{"compound": "chalcopyrite MgSiAs2", "method": "r²SCAN", "remark": "doubtful: it includes the strain energy of another functional's geometry", "formation energy [eV/atom]": -0.4}
{"compound": "RuCoNiAl6", "space_group": "P3m1", "method": "PBEsol", "formation energy [eV/atom]": -0.3}
{"compound": "YFeNiPt3", "space_group": "P-6m2, No. 187", "method": "SevenNet-0 (machine-learned potential)", "formation energy [eV/atom]": -0.6}
{"compound": "B1 KF", "method": "PET-MAD-S 1.6+D3(BJ) (machine-learned potential)", "formation energy [eV/atom]": -3.0, "experiment": "formation enthalpy = -134.5 kcal/mol, or -2.916 eV/atom (from solid metal and gaseous halogen)"}
{"compound": "C49 TiSi2", "space_group": "Cmcm", "method": "PBE", "formation energy [eV/atom]": -0.6, "experiment": "TiSi2 (Fddd): formation enthalpy = -42.9 kcal/mol (298 K)"}
{"compound": "A15 Nb3Ge", "method": "r²SCAN+rVV10", "remark": "doubtful: it includes the strain energy of another functional's geometry", "formation energy [eV/atom]": -0.4}
{"compound": "In2GaAlAsN3", "space_group": "Pm, No. 6", "method": "LDA", "formation energy [eV/atom]": -0.5}
{"compound": "AlH3", "space_group": "R-3c", "method": "AM05", "remark": "doubtful: it includes the strain energy of another functional's geometry", "formation energy [eV/atom]": 0.0, "experiment": "formation enthalpy = -11.4 kJ/mol"}